DFT (r2SCAN) predicts that YNi5B2 (space group Immm) has an incompressibility of 196 GPa.

r²SCAN+U predicts that MgV2O5 (space group Cmcm) has a modulus of rigidity (G) of 42 GPa and a tensile modulus of 111 GPa.

DFT (r2SCAN) gives Ag8V7ReF48 (space group R-3) a crystal density of 4.28 g cm⁻³, a signed distance to the hull of all other phases (positive above) of 1 meV per atom and a cohesive energy of 4.14 eV per atom.

DFT (r2SCAN) gives the (11-1) surface of CaZn15Si8O40 (space group P1) (remark: may be polar) a surface formation energy of 0.98 J/m².

r²SCAN+rVV10 gives LaTiSb₃ (space group Pbcm) an incompressibility of 70 GPa.

r²SCAN with independent particles and HSE06's gap, where absorption reaches 1 per μm gives ZrSnO₄ (space group Cmmm) (gap: HSE06, wavelength: 589, thickness: 500) (remark: 0.71 eV above the gap) a photon energy at which the absorption coefficient reaches 1 μm⁻¹ of 4.61 eV.

DFT (r2SCAN) predicts that ordered Sr₀.₂Ca₀.₈O (space group R3̄m) has a modulus of rigidity (G) of 76 GPa and a tensile modulus of 185 GPa.

r²SCAN+D4 gives SbAs (space group R3m) an E_form of -0.01 eV per atom.

DFT (r2SCAN) predicts that AgIn₈(PF₆)₇F₆ (space group P1) has a crystal density of 3.47 g cm⁻³, a signed distance to the hull of all other phases (positive above) of 89 meV per atom and a cohesive energy of 3.95 eV per atom.

DFT (r2SCAN) gives the (110) surface of Ta4CoBe (space group I422) (no spin) a surface formation energy of 2.91 J/m².

DFT (r2SCAN) gives Ru2CrSi (space group Fm-3m) an incompressibility of 273 GPa.

DFT (r2SCAN) predicts that CaLa₂Bi₂ (space group I4/mmm) has a crystal density of 6.94 g cm⁻³, a signed distance to the hull of all other phases (positive above) of 35 meV per atom, a cohesive energy of 3.95 eV per atom and a N(EF) of 0.56 per eV per atom.